Computed values

Task: estimate the TM result for the (010) surface of IrSbP [P21/c] (9.3 Å film) (remark: doubtful: it includes the strain energy of another functional's geometry).
Answer: surface energy 1.59 J/m2

Q: What does GGA-PBEsol give for a neutral Au-on-Sc antisite (next to 4 Au, 4 Pt and 6 Sc) in Sc4PtAu3 [Pmmm, orthorhombic] (32-atom cell)?
A: The density of states within about 0.4 eV of the Fermi level is 0.648 states/eV per atom.

Q: What does GGA-PBEsol give for Ga at the Au position (site 3 of 3) in Au5Ag [P-6m2, hexagonal] (20% Ga)?
A: The density of states within about 0.4 eV of the Fermi level is 0.280 states/eV per atom.

Q: What does HSE give for the (10-10) surface plane of CoMoAs2 [P63/mmc, hexagonal] (11.8 Å film)?
A: The density of states within about 0.2 eV of the Fermi level is 0.503 states/eV per atom.

Task: estimate the r²SCAN result for a neutral Ge vacancy (site 4 of 6) in Ge11Si [C2] (48-atom cell, Si-rich) (remark: doubtful).
Answer: formation energy 2.80 eV

Task: estimate the HSE result for CsIBr2 (cesium dibromoiodide) [R-3m, rhombohedral].
Answer: formation energy -1.12 eV/atom

Q: What does r2SCAN+rVV10 give for a neutral Mo self-interstitial in MoO2Cl2 (molybdenum dichloride dioxide) [Cc, monoclinic] (30-atom cell)?
A: The theoretical widest gap near the Fermi level is 0.927 eV.

Q: What does r²SCAN give for the (010) surface plane of Sc3P [Pnma, orthorhombic] (12.4 Å film)?
A: The surface energy is 1.58 J/m2.

Task: estimate the MS-PBEl result for BaAsF [Cmcm, orthorhombic] (remark: doubtful: it includes the strain energy of another functional's geometry).
Answer: formation energy -2.35 eV/atom

Task: estimate the GGA-PBEsol result for the (110) surface of Hf2MnRh [P4/mmm] (11.2 Å film).
Answer: work function 4.26 eV

Q: What does r²SCAN give for Ti at the Hf position in HfNi2Si2 [P4/nmm, tetragonal] (1 in 8)?
A: The substitution energy is 0.65 eV.

Task: estimate the r²SCAN result for the (110) surface plane of In2GeTe [I-42d, tetragonal] (4.5 Å film).
Answer: ionization potential 5.19 eV

Task: estimate the GGA-PBEsol result for LaScCu4 [P6/mmm, hexagonal].
Answer: density of states within about 0.4 eV of the Fermi level 0.688 states/eV per atom

Q: What does DFT-LDA give for a neutral vacancy on the Te sublattice (site 1 of 2) in Pb8S3SeTe4 [R-3m, rhombohedral] (32-atom cell, from the pure elements) (remark: doubtful: it includes the strain energy of another functional's geometry)?
A: The formation energy is 2.49 eV.

Q: What does r2SCAN+D4 give for Se at the F position (site 5 of 6) in AuAs2F12 [P-1, triclinic] (1 in 24)?
A: The density of states within about 0.4 eV of the Fermi level is 0.142 states/eV per atom.

Q: What does r2SCAN+D3(BJ) give for Ga4Se3S [Cm, monoclinic]?
A: The formation energy is -0.72 eV/atom.

Task: estimate the MACE-MPA-0 (machine-learned potential) result for MgHg3STe3 [Pm].
Answer: bulk modulus 36 GPa

Task: estimate the r²SCAN result for CdOsF6 [R-3, rhombohedral] (remark: doubtful: the run may have ended in a false, metastable or unconverged electronic or spin state).
Answer: density of states within about 0.4 eV of the Fermi level 0.371 states/eV per atom and spin polarisation near the Fermi level -100 %

Task: estimate the r²SCAN result for a 2D sheet of MnS2 (manganese disulfide).
Answer: largest spin moment on one atom 3.123 μB

Task: estimate the GGA-PBEsol result for Ba at the Sr position (9-fold site) in Sr5Ag2In [Fmmm, orthorhombic] (1 in 20).
Answer: density of states within about 0.4 eV of the Fermi level 0.817 states/eV per atom

Q: What does HSE give for the (010) surface plane of CoCu4Al5 [C2/m, monoclinic] (4.0 Å film)?
A: The density of states within about 0.2 eV of the Fermi level is 0.315 states/eV per atom, the spin polarisation near the Fermi level is 1.99 % and the largest spin moment on one atom is 1.785 μB.

Q: What does vdW-DF2 give for a neutral Cu-on-Ru antisite in RuNi6Cu [P4/mmm, tetragonal] (32-atom cell)?
A: The density of states within about 0.4 eV of the Fermi level is 1.493 states/eV per atom, the spin polarisation near the Fermi level is -13.39 % and the largest spin moment on one atom is 0.391 μB.

Q: What does PET-OMat-S (machine-learned potential) give for Au at the Pd position in Pd2NiZn [Fm-3m, cubic] (1 in 16)?
A: The substitution energy is 0.28 eV.

Q: What does r²SCAN give for the (110) surface plane of TiTaNbRu3 [P4mm, tetragonal] (8.6 Å film)?
A: The surface energy is 2.52 J/m2.